Calculated properties

Calculations on a (010)-oriented surface of cesium magnesium selenide (Cs₂MgSe₂) (space group #72) with r²SCAN+rVV10 yield an ionization energy of 3.5 eV.
Calculations on a (10-10)-oriented surface of beryllium aluminum oxide (BeAl₂O₄) (space group #148) with r2SCAN yield an ionization energy of 6.4 eV.
With r²SCAN+DMFT at 600 K with a fixed double counting, we obtain for L12 Ni3Pt (space group Pm-3m) (double counting: fixed, kelvin: 600) a magnetic ions' share of the states at the poorer edge of the gap by DMFT, taken as 0 if there is no gap or a wide band sets it of 0.00 %.
Calculations on a neutral Se vacancy defect (VSe) in CsTaMoSe₂S₂ (space group #25) (Se-rich) with r²SCAN+rVV10 yield a defect formation energy of 3.0 eV.
Calculations on K₈Hg₂In₅VTe₁₆ (space group #111) with r²SCAN+rVV10 yield a volume of 34 Å³/atom.
Calculations on scheelite-type BaMoO4 (space group I41/a) with derived from HSE06, and from the study of self-trapping (r²SCAN, with the carrier's self-interaction removed), with any spin-orbit correction yield a calculated band gap, with any spin-orbit shift, less the depth of the self-trapped hole's level of 3.46 eV.
Calculations on the (221) delta′-LiAl₃ surface (space group #221) with r2SCAN yield a work function of 4.0 eV.
Calculations on ruthenium tantalum tungsten oxide (Ru₂TaWO₈) (space group #44) with r2SCAN yield a density of 8.72 g/cm³, an energy above competing phases of 55 meV/atom, a cohesive energy of 6.26 eV/atom and a states at Fermi level of 0.29 per eV per atom.